Computed values

r2SCAN meta-GGA predicts that NbRu2 in I4/mmm has a density of states within about 0.2 eV of the Fermi level of 0.763 states/eV per atom, a mean Fermi velocity of 4.538 10⁵ m/s, a Drude plasma energy (mean over directions) of 5.944 eV, a Drude plasma energy (in the basal plane) of 6.780 eV, a Drude plasma energy (along c) of 3.748 eV and a resistivity times mean free path, ρλ (mean over directions) of 8.659 10⁻¹⁶ Ω m².
HSE12 gives Hg3 Mg3 Se4 Te2 in P3m1 a calculated smallest direct gap of 0.649 eV.
r2SCAN meta-GGA gives Pt5 Zn3 in R-3m a formation energy of -0.43 eV per atom.
BLYP predicts that S6 Se2 Sn3 Ti1 in R-3m (remark: doubtful: it includes the strain energy of another functional's geometry) has a formation energy of -0.50 eV per atom.
WC predicts that AgCuF6 in P312 (+2.4% shear strain between [11-20] and [1-100]) has a magnetic moment of 0.00 μB per atom.
PET-OMat-S (machine-learned potential) gives ordered La3SbSe1.5S0.5 in C2 a formation energy of -1.76 eV per atom.
PBE0 predicts that S2 Se2 Sn1 Zr1 in Imm2 has a calculated smallest direct gap of 1.345 eV.
WC gives B2 P1 Sb1 in R3m (remark: doubtful: it includes the strain energy of another functional's geometry) a formation energy of 0.13 eV per atom.
r2SCAN meta-GGA gives monoclinic Ba2BiTaO6 a volume of 15.8 Å³ per atom.
PET-OMAD-S (machine-learned potential) predicts that ordered PbSi0.5Ge2.5 in Cm has a bulk modulus of 51 GPa.
r2SCAN+D4 predicts that Zn2SiO4 phase III ([001], [010] shear strain component = +3%) has an energy relative to the unstrained cell of 1.438 meV/atom and a shear stress of 1.260 GPa.
TM predicts that BeZn2S3 in Imm2 (at 6 GPa) has a volume of 16.4 Å³ per atom.